Pd4Ag2Hg [#71] was studied in DFT-LDA (remark: doubtful: it includes the strain energy of another functional's geometry), where its ΔH_mix relative to Pd4Ag3 (Immm) and Pd4Hg3 (Immm) equals -2.101 meV/atom.